Computed values

Calculations on Co10Ge3O16 (R-3m, #166) with r2SCAN+U yield a rms displacement along one axis at 298 K (Co) of 0.068 Å, a rms displacement along one axis at 298 K (Ge) of 0.057 Å and a rms displacement along one axis at 298 K (O) of 0.072 Å. With r2SCAN+rVV10 and r2SCAN, we obtain for BaCu2SnSe4 (Ama2) a largest shear thickness coupling k2 of 0.8 %, a largest clamped film e31f of 0.34 C/m² and a largest harvesting figure of 1.0 GPa. Calculations on SrVTeO6 (P312, #149) with r2SCAN and HSE06 yield an electronic permittivity of 3.66, an ionic permittivity of 8.16, a refractive index of 1.91, a birefringence of 0.293, a reflectance below the gap of 0.098 and an electronic polarisability of 13.9 Å³ per formula unit. Calculations on holes in Sr7H12Br2 (P-6) with HSE06 + spin-orbit coupling yield a Seebeck coefficient at 900 K (doping 1e+18 per cm³) of 790 μV/K, a Seebeck coefficient at 900 K (doping 1e+19 per cm³) of 592 μV/K, a Seebeck coefficient at 900 K (doping 1e+20 per cm³) of 394 μV/K and a Seebeck coefficient at 900 K (doping 1e+21 per cm³) of 198 μV/K. Calculations on Fe6AlGe (P4/mmm) with DFT-r2SCAN yield a highest mode slope of 3.5 cm-1/GPa, a highest mode Gruneisen parameter of 1.55, a least Gruneisen parameter of modes from 50 cm-1 of 1.3 and a bulk modulus of 158 GPa. With r2SCAN + spin-orbit coupling, we obtain for NdSeF (P4/nmm, #129) a undoped carriers of each sign (600 K) of 3.6e+14 per cm³ and a undoped carriers of each sign (900 K) of 3.4e+16 per cm³. Calculations on PtGaTaO6 (P42nm, #102) (at a temperature of 600 K) with DFT-r2SCAN yield a lattice thermal conductivity within one 100 nm grain (a) of 4.8 W/(m K), a lattice thermal conductivity within one 100 nm grain (b) of 4.8 W/(m K) and a lattice thermal conductivity within one 100 nm grain (c) of 4.3 W/(m K). With r2SCAN+rVV10, we obtain for AgCd2InS4 (Cm, #8) a rms displacement along one axis at 0 K (Ag) of 0.060 Å, a rms displacement along one axis at 0 K (Cd) of 0.049 Å, a rms displacement along one axis at 0 K (In) of 0.044 Å and a rms displacement along one axis at 0 K (S) of 0.056 Å. Calculations on InGeO3 (P-31m) with DFT-r2SCAN yield a rms displacement along one axis at 0 K (In) of 0.034 Å, a rms displacement along one axis at 0 K (Ge) of 0.035 Å and a rms displacement along one axis at 0 K (O) of 0.055 Å. With r2SCAN+U and HSE06, we obtain for CrSO4·3H2O (Cc, #9) an elastic constant (C46) of 2.1 GPa. Calculations on 2H-GaS with r2SCAN+rVV10 yield a rms displacement at 298 K (Ga, c) of 0.113 Å, a rms displacement at 298 K (Ga, perpendicular to c) of 0.092 Å, a rms displacement at 298 K (S, c) of 0.115 Å and a rms displacement at 298 K (S, perpendicular to c) of 0.088 Å. Calculations on Tb3Si2S8I (C2/c, #15) with DFT-r2SCAN yield a highest polar longitudinal frequency of 584 cm-1. Calculations on Be2SeS (I-42d, #122) with DFT-r2SCAN yield a refractive indices for light polarised (across c) of 2.300 and a refractive indices for light polarised (along c) of 2.300. Calculations on Cu2FeSiSe4 (I-42m, #121) with r2SCAN and PBEsol+U yield an elastic constant (C11) of 96.1 GPa, an elastic constant (C12) of 64.5 GPa, an elastic constant (C13) of 57.8 GPa, an elastic constant (C33) of 93.8 GPa, an elastic constant (C44) of 38.2 GPa and an elastic constant (C66) of 42.8 GPa. Calculations on Ba2ZnBi2 (Ibam) with HSE06 + spin-orbit coupling yield a undoped conductivity over relaxation time (300 K) of 4.6 ×10¹⁸ per Ω m s, a undoped conductivity over relaxation time (600 K) of 6.9 ×10¹⁸ per Ω m s and a undoped conductivity over relaxation time (900 K) of 10 ×10¹⁸ per Ω m s. With DFT-r2SCAN, we obtain for Ca2AgSbO6 (P21/m, #11) a formation energy of -2.0 eV per atom. Calculations on negative charge carriers (e⁻) in RbNdO2 (R-3m, #166) with DFT-HSE06 yield a Seebeck coefficient at 900 K (doping 1e+18 per cm³) of -675 μV/K, a Seebeck coefficient at 900 K (doping 1e+19 per cm³) of -477 μV/K, a Seebeck coefficient at 900 K (doping 1e+20 per cm³) of -282 μV/K and a Seebeck coefficient at 900 K (doping 1e+21 per cm³) of -116 μV/K. With DFT-PBEsol, we obtain for CrZr2S4 (C2/m) a resistivity at 300 K of 140 μΩ cm. Calculations on CdZnSe2 (R3m) with r2SCAN+rVV10 and r2SCAN (remark: signs depend on the cell's orientation) yield a piezoelectric strain coefficient (d15) of -4.8 pC/N, a piezoelectric strain coefficient (d22) of -1.2 pC/N, a piezoelectric strain coefficient (d31) of -1.4 pC/N and a piezoelectric strain coefficient (d33) of 2.3 pC/N. With r2SCAN + spin-orbit coupling, we obtain for Li2CuAs (P63/mmc, #194) (remark: The undoped crystal's own electrons and holes change the coefficient by 10 μV/K or more up to 10²¹ per cm³ at 300 K, up to 10²¹ at 600 K and up to 10²¹ at 900 K, and the second set's often at heavier doping and lower temperature too. Those values hang on the overlap, and on giving electrons and holes the same relaxation time. r2SCAN can close a real gap. HSE06 gives these bands no gap) a undoped conductivity over relaxation time (300 K) of 89 ×10¹⁸ per Ω m s, a undoped conductivity over relaxation time (600 K) of 90 ×10¹⁸ per Ω m s and a undoped conductivity over relaxation time (900 K) of 93 ×10¹⁸ per Ω m s. With r2SCAN+U, we obtain for AgZnNi2F8 (C2/m, #12) (at a temperature of 300 K) a lattice thermal conductivity of 4.5 W/(m K), an isotopically pure lattice thermal conductivity of 4.5 W/(m K), a lattice thermal conductivity in 100 nm grains of 3.8 W/(m K), a lattice thermal diffusivity of 1.5 mm²/s, an isochoric heat capacity of 2.96 MJ/(m³ K) and a heat capacity weighted anharmonic linewidth percent of frequency of 3.4. With DFT-r2SCAN, we obtain for Ac3O4I (P4/mmm, #123) (at a temperature of 600 K) a median speed (heat carriers along the worst direction) of 1.6 km/s and a median lifetime (heat carriers along the worst direction) of 14 ps. With HSE06 + spin-orbit coupling, we obtain for p-type carriers in SrZrSiO5 (C2/c, #15) a Seebeck coefficient at 300 K (doping 1e+18 per cm³) of 742 μV/K, a Seebeck coefficient at 300 K (doping 1e+19 per cm³) of 544 μV/K, a Seebeck coefficient at 300 K (doping 1e+20 per cm³) of 345 μV/K and a Seebeck coefficient at 300 K (doping 1e+21 per cm³) of 146 μV/K. With r2SCAN+rVV10, we obtain for Tl2CdGeTe4 (I-42m, #121) (at a temperature of 300 K) a lattice thermal conductivity within one 100 nm grain (a) of 0.22 W/(m K), a lattice thermal conductivity within one 100 nm grain (b) of 0.22 W/(m K) and a lattice thermal conductivity within one 100 nm grain (c) of 0.54 W/(m K). With DFT-r2SCAN, we obtain for ZnInGaO4 (R3m) (at 300 K) a frequency below which heat is carried (50%) of 63 cm-1 and a frequency below which heat is carried (90%) of 171 cm-1. Calculations on herbertsmithite (Cu3Zn(OH)6Cl2) with DFT-r2SCAN yield a highest phonon frequency of 3541 cm-1, a highest longitudinal phonon frequency at gamma of 3541 cm-1, a mean phonon frequency of 762 cm-1, a Debye temperature of the mean phonon frequency of 1461 K, a widest phonon gap of 2457 cm-1 and a zero point energy of 141.7 meV/atom. With r2SCAN + spin-orbit coupling, we obtain for negative charge carriers (e⁻) in Mg2Ta2O7 (P-1, #2) a Seebeck coefficient at 900 K (doping 1e+18 per cm³) of -781 μV/K, a Seebeck coefficient at 900 K (doping 1e+19 per cm³) of -583 μV/K, a Seebeck coefficient at 900 K (doping 1e+20 per cm³) of -385 μV/K and a Seebeck coefficient at 900 K (doping 1e+21 per cm³) of -191 μV/K. With DFT-r2SCAN, we obtain for cinnabar (HgS) (P3221, #154) a band edge's slope at 300 K (conduction edge at a fixed lattice) of -0.60 meV/K, a band edge's zero point shift (conduction edge at a fixed lattice) of -66 meV and a band edge's shift at 300 K (conduction edge at a fixed lattice) of -210 meV. With DFT-r2SCAN, we obtain for YSc2AlS6 (R3, #146) an isochoric specific heat at 298 K of 0.564 J/(g K). With DFT-r2SCAN, we obtain for Sr4RhNbO8 (Cmmm, #65) a calculated least direct gap of 1.84 eV. With DFT-r2SCAN, we obtain for SrPd(SeO3)2 (C2/c, #15) (at a temperature of 300 K) a median speed (heat carriers along the worst direction) of 1.2 km/s and a median lifetime (heat carriers along the worst direction) of 8.2 ps. Calculations on Sc3BO6 (Cmc21) with DFT-r2SCAN (remark: signs depend on the cell's orientation) yield a piezoelectric strain coefficient (d15) of 0.5 pC/N, a piezoelectric strain coefficient (d24) of -8.1 pC/N, a piezoelectric strain coefficient (d31) of -1.0 pC/N, a piezoelectric strain coefficient (d32) of -4.9 pC/N and a piezoelectric strain coefficient (d33) of 1.1 pC/N.